{"formula": "Co2HfSi", "sg": "Cmcm", "xc": "r2SCAN", "average on-site plus induced spin moment μs per Co [μB]": 0.98}
{"formula": "Li5FeBr8", "sg": "Cmmm", "xc": "r2SCAN+U", "average on-site plus induced spin moment μs per Fe [μB]": 5}
{"formula": "Sc2InSn", "sg": "P4/mmm", "xc": "r2SCAN", "average on-site plus induced spin moment μs per Sc [μB]": 0.63}
{"formula": "Tl2MnSnF6", "sg": "R-3", "xc": "r2SCAN+U", "average on-site plus induced spin moment μs per Mn [μB]": 5}
{"formula": "Ba3Fe2AlO9", "sg": "P-3m1", "xc": "r2SCAN", "average on-site plus induced spin moment μs per Fe [μB]": 3.74}
{"formula": "Na2Mn2O3", "sg": "P43212", "xc": "r2SCAN", "average on-site plus induced spin moment μs per Mn [μB]": 4.83}
{"formula": "Sc2MnPtC", "sg": "P4/mmm", "xc": "r2SCAN", "average on-site plus induced spin moment μs per Mn [μB]": 2.9}
{"formula": "YRuO4", "sg": "P21/c", "xc": "r2SCAN", "average on-site plus induced spin moment μs per Ru [μB]": 2.56}
{"formula": "RhPdPt2", "sg": "P4/mmm", "xc": "r2SCAN", "average on-site plus induced spin moment μs per Rh [μB]": 0.56, "average on-site plus induced spin moment μs per Pd [μB]": 0.37, "average on-site plus induced spin moment μs per Pt [μB]": 0.22}
{"formula": "Tl3WF6", "sg": "C2/m", "xc": "r2SCAN+U", "average on-site plus induced spin moment μs per W [μB]": 3}
{"formula": "Ag2CuPt2O6", "sg": "C2/m", "xc": "r2SCAN+U", "average on-site plus induced spin moment μs per Cu [μB]": 1}
{"formula": "CaMnO3 (calcium manganate)", "sg": "Cmcm", "xc": "r2SCAN", "average on-site plus induced spin moment μs per Mn [μB]": 2.92}